{"formula": "PbTi2SnO6", "sg": "R3m, No. 160", "xc": "DFT (PBEsol)", "remark": "doubtful: the cells may differ in a second way, such as a distortion that only some of them made, so their differences needn't come from the stated change", "lowest optical-branch frequency at the BZ center (negative for an imaginary mode) [cm-1]": 62.67}
{"formula": "AgCl3", "sg": "R-3m, No. 166", "xc": "HSE06 hybrid DFT", "remark": "doubtful: two programs disagree under PBEsol", "lowest optical-branch frequency at the BZ center (negative for an imaginary mode) [cm-1]": -132.9}